Within r²SCAN+rVV10, a free-standing (101) film of 8 cation layers cut from polar orthorhombic (Pca21) HfO2 (polar axis c, with 3 × (O added as a peroxide) on each face per 36 Å² cell) (remark: not checked against measurements; it may have no barrier to the lower form; only metastable) is found to have a mean bond length of peroxide O bound to 3 cations (at the polarization's negative face) of 2.17 Å and a mean Bader charge of peroxide O bound to 3 cations (at the polarization's negative face) of -0.79 e.